{"formula": "c-elemental silicon", "case": "Ta interstitial, charge 0, spin 1/2, about C3v symmetry, nucleus: Si with 4 Si at 2.36 Å, 5.93 Å from the atom with the most spin, mean of 3 alike", "xc": "DD-PBE0 on HSE06 geometries", "remark": "sensitive to the k-mesh; the isotropic part lacks core polarization", "isotropic ²⁹Si hyperfine coupling a [MHz]": -12.5, "axial ²⁹Si hyperfine coupling b (A∥ = a + 2b) [MHz]": -0.77}
{"formula": "β-Si3N4", "sg": "P63/m", "case": "As on N's site, charge -3, spin 1/2, on the N site with 3 Si at a mean 1.74 Å, about C1 symmetry, nucleus: Si with 4 N at 1.71 to 1.75 Å, 5.29 Å from the atom with the most spin", "xc": "r2SCAN on HSE06 geometries", "remark": "this charge is never the stable one; the isotropic part lacks core polarization", "isotropic ²⁹Si hyperfine coupling a [MHz]": -15.1, "axial ²⁹Si hyperfine coupling b (A∥ = a + 2b) [MHz]": -0.60}
{"formula": "4H-carborundum", "case": "O-vacancy pair (O_C–V_C), 4H polytype, charge +1, spin 1/2, on the hexagonal site of C and the quasi-cubic site of C, about Cs symmetry, nucleus: Si with 3 C at 1.87 to 1.91 Å and 1 Si at 2.62 Å, with the most spin, mean of 2 alike", "xc": "DD-PBE0 on HSE06 geometries", "remark": "the isotropic part lacks core polarization", "isotropic ²⁹Si hyperfine coupling a [MHz]": -210, "axial ²⁹Si hyperfine coupling b (A∥ = a + 2b) [MHz]": -29.0}
{"formula": "quartz (silicon(IV) oxide)", "sg": "P3₂21", "case": "Si vacancy, charge -3, spin 1/2, about C1 symmetry, nucleus: Si with 4 O at 1.61 to 1.62 Å, part of the defect, 3.88 Å from the atom with the most spin", "xc": "HSE06", "remark": "HSE06, which gave the structure, may spread the hole too far; the isotropic part lacks core polarization", "isotropic ²⁹Si hyperfine coupling a [MHz]": 0.03, "axial ²⁹Si hyperfine coupling b (A∥ = a + 2b) [MHz]": -0.22}